Computed values

r2SCAN predicts that Pt3NbCa2Si4 [P-4m2] has a Ca 3d partial density of states at the Fermi level per eV per Ca atom of 0.26, a Nb 4d partial density of states at the Fermi level per eV per Nb atom of 0.96, a Pt 5d partial density of states at the Fermi level per eV per Pt atom of 0.26 and a Si 3p partial density of states at the Fermi level per eV per Si atom of 0.32.